* CoGaGe in P4/nmm, tetragonal: vdW-DF2 electronic DOS in a window of about ±0.2 eV centered on the Fermi energy 0.405 states/eV per atom, spin polarization ratio near the Fermi energy 25.21 %, largest atomic spin magnetic moment 0.503 Bohr magnetons, magnetocrystalline anisotropy K per atom (K > 0 for an easy axis) 0.015 meV atom⁻¹, volumetric magnetocrystalline anisotropy K_mc (positive for easy axis, negative for easy plane) 0.173 MJ/m³, orbital moment m_orb of the most strongly magnetic element 0.028 Bohr magnetons
* Pd3Co3Ni in I4mm, tetragonal: PBEsol electronic DOS in a window of about ±0.2 eV centered on the Fermi energy 0.943 states/eV per atom, spin polarization ratio near the Fermi energy -62.93 %, largest atomic spin magnetic moment 1.913 Bohr magnetons